Simulation summary

DD-r²SCAN predicts that Li_C in C (Fd-3m, no. 227) (total magnetic moment 2 μB for q = -1 and 1 μB for q = -2) (remark: such values missed their lab check) has a vertical PL energy, conduction band electron captured by the defect at q = -1 of 1.97 eV, an optical ionization energy (vertical) for electron detrapping from charge -2 of 2.32 eV, a photon energy of vertical emission on hole capture at charge -2, if radiative of 3.27 eV and an E_opt (vertical), hole photoionization to the valence band from charge -1 of 3.62 eV. DD-r²SCAN predicts that B_Ge in alpha-quartz GeO2 (N↑ − N↓ equivalent to 2 μB at q = +1 and 1 μB at q = 0, higher-lying local minimum at q = 0) (remark: the same atoms are lower as another defect; such values missed their lab check) has a vertical PL energy, conduction band electron captured by the defect at q = +1 of 4.35 eV, an optical ionization energy (vertical) for electron detrapping from charge 0 of 7.52 eV, a photon energy of vertical emission on hole capture at charge 0, if radiative of 0.30 eV and an E_opt (vertical), hole photoionization to the valence band from charge +1 of 3.47 eV.